* NH2/NH-terminated a-Si3N4 (4.3 NH2 nm⁻², 4.3 NH nm⁻²), surface N atom (bonded to 2 H and Si, and to Hf of the adsorbate; 0.1 Å above the adsorbate-free surface's top heavy atom) beside intact adsorbed Hf(OMe)4, adsorbed at a surface density of 0.86 × 10¹⁴ per cm²: r2SCAN on r2SCAN+rVV10 geometries (remark: one small patch, and a learned potential made the glass; the surface is metastable, as it has a lower form) Bader charge of N (ground state) -1.62 e, Bader charge of N (with the core hole, counting its charge) -1.42 e